[r²SCAN+rVV10] SiOCH model surface of methylated a-SiO₂ (2.8 Si-CH₃/nm², 1.4 OH/nm²), reaction OH* + tBuCOOH → O2CtBu* + H2O (tBuCOOH = pivalic acid), A = 1.45 nm² per cell (remark: this method missed its lab check on barriers; one patch of a glass that a learned potential made; the slab may have a lower form): surface reaction barrier starting from the adsorbed state = 1.01 eV, saddle-point energy relative to the isolated reactants = 0.11 eV
[HSE06-D3(BJ)//r²SCAN+rVV10 with a ωB97M-V cluster correction] H-terminated Si(110) except at the reaction site, reaction GeH3Cl(g) → GeH3* + Cl* (dissociative adsorption) at two bonded surface atoms (bare Si and bare Si), A = 1.25 nm² per surface cell (remark: r2SCAN+rVV10 missed its lab check on barriers): barrier height referenced to the adsorbed state = 0.16 eV, energy of the transition state above the separated reactants = -0.48 eV, reverse activation energy = 2.39 eV, overall barrier height, largest energy difference between any state and a later, higher one = 0.16 eV
[RPBE//r²SCAN+rVV10] clean Si(001)-(2×1) apart from the reaction site, reaction BH2* → BH* + H* (decomposition of an adsorbed fragment; the group's H moves to a surface Si atom that is three or more bonds from its site, and its B atom bonds to a surface Si atom that is two bonds from its site) at the two atoms of one dimer (Si-BH2 and Ge-H), A = 2.36 nm² per surface cell (remark: r2SCAN+rVV10 missed its lab check on barriers; the starting surface may have a lower form): energy barrier = 1.12 eV, reverse activation energy = 1.92 eV